formula  space group  functional  remark  formation enthalpy [eV atom⁻¹]  experiment
Mo2N  R-3m  SOGGA  -  -0.41  Mo2N (phase not stated): formation enthalpy = -19.5 kcal/mol, or -0.282 eV/atom (298.15 K, combustion calorimetry)
zinc germanate (Zn2GeO4)  No. 65  HSE06  -  -1.53  -
Mg2ZnCd3Se4Te2  P1  optB88-vdW  doubtful: it includes the strain energy of another functional's geometry  -0.76  -
MgZrRh  No. 129  PET-OMat-S (machine-learned potential)  -  -0.53  -
TiNb2Pt  Ama2  mBEEF  -  -0.63  -
CaZrHf2O7  C2  MACE-MPA-0 (machine-learned potential)  -  -3.52  -
TaVPd2Si4  No. 123  HSE06  -  -0.39  -
La3As2P  No. 164  PBEsol  -  -1.54  -
VTiWSi6  P2  HSE06  doubtful: it includes the strain energy of another functional's geometry  -0.49  -
W2IrPt  No. 65  PET-MAD-S 1.6 (machine-learned potential)  -  -0.23  -
Y2CoGa3  No. 8  PET-OMat-S (machine-learned potential)  -  -0.57  -
Ti4As4Te3Se  No. 5  PBEsol  doubtful: it relaxed to a cell whose proportions differ from the given one's by over 8%  -0.80  -
MgZn3Te4  No. 156  PET-OMat-S (machine-learned potential)  -  -0.57  -
ZrTiNb2N4  No. 25  r²SCAN  -  -1.56  -
SrZnHgAl2  No. 63  MS-B86bl  -  -0.35  -
V2Ru3Zn  No. 123  PBEsol  -  -0.29  -
NbSe2Cl2  No. 12  rVV10  -  -1.03  -
Tl2NaIrF6  Fm-3m  HSE06  -  -2.00  -
NaK2TlBr4  No. 65  LAK  -  -1.84  -
Ga5Al3N7Sb  P3m1  LDA  doubtful: it includes the strain energy of another functional's geometry  -0.89  -
SrCaPb2TeSe3  Pm  r²SCAN  -  -1.40  -
Ag2Sb  No. 225  r2SCAN+D3(BJ)-ATM  -  0.13  -
Co3Ga2Ge2  No. 71  r²SCAN  -  -0.08  -
Pt5Zn3  No. 166  PBEsol  -  -0.39  -
MgB2GeO6  R-3  LDA  doubtful: it includes the strain energy of another functional's geometry  -2.68  -
TiNb2Ru3  No. 123  PBEsol  -  -0.37  -
TiSnS3Se  C2/m  PBEsol  -  -0.79  -
WRu3Ge4  R3  HSE06  -  -0.24  -
La3FeGe  No. 99  PBEsol  -  -0.28  -
LaRh2Si2N  No. 139  r2SCAN+SOC  -  -1.26  -
Zn2RhCu  No. 99  optB88-vdW  -  -0.22  -
BaSrTe2  No. 160  r²SCAN  -  -2.01  -